Within HSE06, a K interstitial defect (K_i) in orthorhombic Sb2Se3 is found to have a r_min(K–Se), charge state q = +1 of 3.01 Å.